Simulation summary

Ag3Au (R-3m, no. 166), (11-20) face, thickness t = 4.3 Å / LDA (remark: doubtful: it includes the strain energy of another functional's geometry) / surface energy σ 1.68 J/m²
ordered Ga0.5Al0.5As0.5Sb0.5 (P3m1, no. 156), biaxially strained by -2% in the ordered crystal's own (0001) plane / PBE0@PBE / theoretical largest energy gap near the Fermi level 1.861 eV / theoretical gap between the highest occupied and lowest unoccupied levels 1.861 eV
ZrMoSe4 (Cm), sheet, 2 layers / PBE+D3(BJ) / electronic DOS in a window of about ±0.2 eV centered on the Fermi energy 0.550 states/eV per atom
LiMn3O8Zn2 (R3m, no. 160) / MACE-MPA-0 (machine-learned potential) / highest Gamma-point phonon wavenumber of the calculated cell 579.2 cm-1
As3Mg2Sn2 (R3m, no. 160), neutral V_Mg (3-fold site), supercell size: 28 atoms / PBE / electronic DOS in a window of about ±0.4 eV centered on the Fermi energy 0.366 states/eV per atom
ordered In0.25Ga0.25Al0.5N (Pm, no. 6), neutral Al_In, 32 atoms per supercell, pure elements as reference / PBEsol / defect formation energy -3.22 eV
Al3Cu2Ni, (10-10) surface slab, ~7 Å thick ({211} of the parent cubic lattice), outermost Al replaced by Sn / PBE / electronic DOS in a window of about ±0.2 eV centered on the Fermi energy 0.307 states/eV per atom
ordered Na0.5Li0.5Ta0.5Nb0.5S3 (R3, no. 146) / GW (G0W0@PBEsol) / theoretical E_gap 1.59 eV
HfS16Sn3Zr4 (C2/m, no. 12) / PET-MAD-S 1.6+D3(BJ) (machine-learned potential) / formation enthalpy -1.38 eV/atom
WMoAl10 (P312), neutral Mo-on-Al antisite (site 2 of 5), 48-atom cell, from the pure elements / SevenNet-0 (machine-learned potential) / defect formation energy -0.62 eV
Hf4O16Si2SnTi (P-4m2, no. 115) / LDA / CBM effective mass 0.71 mₑ
ordered W0.5Mo0.5Te2 (P21/m, no. 11), Sb_W, 1-in-4 replacement / rVV10 / substitution energy E_sub 1.58 eV
TiO (P-6m2), (11-20) surface, 8.4 Å film / PBEsol+U / WF 4.03 eV; vs experimental value: TiO (phase not stated): work function 4.7 eV (photoemission spectroscopy)
GeSb2Se2Te2 (R3m, no. 160) / WC (remark: doubtful: it includes the strain energy of another functional's geometry) / formation enthalpy -0.19 eV/atom
BiTaTe4 (Pmn21, no. 31), (100) face, thickness t = 7.7 Å / PBEsol / average nearest-neighbour interatomic distance 2.707 Å / film thickness t from the outermost nuclear positions 7.731 Å / closest atom–atom distance 2.587 Å
Si2C (Imm2), neutral Si vacancy (next to 2 C), 30-atom cell, Si-rich / PBE+D3 (remark: doubtful: it includes the strain energy of another functional's geometry) / defect formation energy 0.46 eV
zinc-blende GaN (F-43m), Si substituting for Ga, 1 in 27 / PBE / substitution energy E_sub -0.19 eV
gallium antimonide, (110) surface slab, ≈9 Å thick, Sb → P substitution at the outermost Sb sites / PBE / average nearest-neighbour interatomic distance 2.488 Å / geometric thickness (center to center of the outermost atoms) 6.353 Å / nearest-neighbour distance from a substitution site to the rest of the slab 2.383 Å
CHf3N2 (P-3m1, no. 164), (10-10) face, thickness t = 8.4 Å / PBE / surface energy σ 2.68 J/m²
Cd2S2SeZn (P3m1, no. 156), neutral V_Se (site 2 of 2), 36 atoms per supercell, pure elements as reference / PET-OMat-S (machine-learned potential) / defect formation energy 2.10 eV
ordered PbZr0.5Ti0.5O3 (I4mm, no. 107), F_O (site 2 of 3), F doping level: 16.7% / r²SCAN / M_tot per cell 0.991 Bohr magnetons / maximum local spin moment 0.776 Bohr magnetons
boron arsenide (P63/mmc, no. 194) / rev-vdW-DF2 (remark: doubtful) / formation enthalpy 0.42 eV/atom
Al4GaTl3 (R-3m, no. 166) / MACE-MPA-0 (machine-learned potential) / shear modulus (VRH average) 6.61 GPa / Hill-averaged Young's modulus 18.80 GPa / elastic constant C11 54.53 GPa / elastic constant C12 36.78 GPa / elastic constant C13 34.65 GPa / elastic constant C33 45.01 GPa
AsB2InP2 (I-4m2, no. 119), neutral V_P, 30 atoms per supercell, pure elements as reference / PBEsol / defect formation energy 1.22 eV
ordered Mo0.5W0.5IrO4 (P-1, no. 2) / PET-OMat-S (machine-learned potential) / shear modulus (VRH average) 86.34 GPa / Hill-averaged Young's modulus 230.1 GPa / highest Gamma-point phonon wavenumber of the calculated cell 828.0 cm-1 / ΔE_mix vs. P21/c WIrO4 and P21/c MoIrO4 -12.44 meV per atom / ν (Hill average) 0.333 / longitudinal wave speed cL in a polycrystal 6.013 km/s
CrTiS4 (Cmmm), neutral Ti vacancy, 24-atom cell / vdW-DF-C09 / electronic DOS in a window of about ±0.4 eV centered on the Fermi energy 0.607 states/eV per atom / electron spin polarization in an energy window around EF 40.14 % / M_tot per cell 5.517 Bohr magnetons / maximum local spin moment 2.030 Bohr magnetons
TaNbC2 (P-6m2), (11-20) surface, 4.7 Å film / PBE / surface energy σ 3.24 J/m²
CGe3 (P-4m2, no. 115), (100) face, thickness t = 5.4 Å / PBEsol / WF 4.82 eV
m-hafnia, (010) face, thickness t = 10.4 Å / RPBE / electron affinity 1.79 eV; vs experimental value: HfO2 (phase not stated): electron affinity 2.5 eV
CoIr (P4/mmm) / r²SCAN (remark: doubtful) / shear modulus (VRH average) 114.0 GPa / Hill-averaged Young's modulus 270.4 GPa / ν (Hill average) 0.186 / longitudinal wave speed cL in a polycrystal 4.288 km/s / aggregate shear-wave velocity VS 2.663 km/s / θD from the mean sound velocity 372.0 K
rammelsbergite (nickel diarsenide), (001) face, thickness t = 7.1 Å / PBEsol / surface energy σ 1.24 J/m²
ordered NiHf0.5Ti0.5O3 (R3, no. 146) / PBEsol+U / total magnetic moment per atom 0.40 μ_B/atom